{"formula": "PtCuAg2", "sg": "Pmm2", "xc": "DFT (r2SCAN)", "E_form [eV per atom]": -0.01}
{"formula": "ordered TlMg0.5Hg0.5I3", "sg": "R3", "xc": "r²SCAN+rVV10", "E_form [eV per atom]": -0.68}
{"formula": "Bi2O(PO4)", "sg": "C2/c", "xc": "DFT (r2SCAN)", "E_form [eV per atom]": -1.77}
{"formula": "MnPtZn2", "sg": "Pmmn", "xc": "DFT (r2SCAN)", "E_form [eV per atom]": -0.49}